Formula & Symmetry & System & experimental value & Method & Remark & Ionization potential [eV] \\
\hline
MgO & - & (1 1 0)-oriented surface, 10.5 Å film & MgO (Fm-3m): ionisation energy = 6.7 eV (MIES) & LDA & - & 5.0 \\
GaAs & - & (1 1 0)-oriented surface, 12.1 Å film & ionisation energy = 5.4 eV (single crystal, (110) face, cleaved surface, photoelectric yield spectra) & GGA-PBEsol & - & 4.9 \\
CdHgSTe & P3m1 & (112̄0)-oriented surface, 8.7 Å film & - & LDA & - & 5.7 \\
BiInSe₂Te & R3m & two-dimensional crystal, 1 layer & - & optB88-vdW & doubtful & 6.0 \\
CdHgZnTe₃ & Imm2 & (0 1 0)-oriented surface, 4.5 Å film & - & WC & - & 5.2 \\
Al5P2As3 & Cm & (010) surface, 5.9 Å film & - & revPBE+D3(BJ) & - & 5.4 \\
Li₂SnN₂ & P3̄m1 & (101̄1)-oriented surface, 5.1 Å film & - & GGA-PBE & - & 3.8 \\
chalcopyrite CuAlTe₂ & - & (1 1 0)-oriented surface, 6.4 Å film & - & PBE+D4 & - & 5.1 \\
AgInS2 & Pna21 & (010) surface, 8.2 Å film & - & r2SCAN+rVV10 & - & 6.1 \\
Cs₂BrI & P4/mmm & (1 1 0)-oriented surface, 9.3 Å film & - & GGA-PBEsol & - & 5.1 \\
YNbO₄ & P2/c & (0 0 1)-oriented surface, 5.3 Å film & - & HSE06@PBE & - & 8.4 \\
NaAuO₂ & C2/m & (1 0 0)-oriented surface, 6.0 Å film & - & PBE0@PBE & - & 7.4 \\
In₅GaTe₆ & - & two-dimensional crystal & - & GGA-PBEsol & - & 5.4 \\
SnGeO₄ & Cmmm & (0 1 0)-oriented surface, 9.8 Å film & - & RPBE & - & 7.0 \\
Ta2O5 & Cmmm & (010) surface, 13.0 Å film & - & GGA-PBE & - & 5.5 \\
SnGeS₄ & - & two-dimensional crystal & - & LAK & - & 6.3 \\